[ωB97M-V//r2SCAN+rVV10] amorphous SiO2 with 4.1 OH per nm², reaction O-H* + Ru(EtCp)(dmpd) → O-Ru(EtCp)* + Hdmpd (Ru(EtCp)(dmpd) = (2,4-dimethylpentadienyl)(ethylcyclopentadienyl)ruthenium) at a full inhibitor layer of trimethoxy(propyl)silane (bound by Si(nPr)(OMe)3 + H* → SiC5H13O2* + CH4O; 2.8 per nm²), less one molecule per cell,, 1.45 nm² cell (remark: not checked against measurements; one patch of a glass that a learned potential made; the slab has a lower form): transition-state energy relative to the separated reactants = 0.16 eV, surface reaction barrier starting from the adsorbed state = 1.22 eV, change in transition-state energy due to the inhibitor (inhibited − uninhibited, most favorable site on each) = 0.62 eV, energy change of reaction from isolated reactants to adsorbed products = -0.11 eV, E(separated products) − E(separated reactants) = 1.19 eV